{"formula": "Zr2P3S", "sg": "P4mm", "xc": "DFT-r2SCAN", "volume per atom [Å3/atom]": 17.0}